Ta5As4 (I4/m), neutral As vacancy (V_As), 27-atom cell by PBE -> density of states within about 0.4 eV of the Fermi level 0.394 states/eV per atom
Zr2CN (R-3m), Se on the N site (Se_N), 1 in 7 by LDA -> density of states within about 0.4 eV of the Fermi level 0.268 states/eV per atom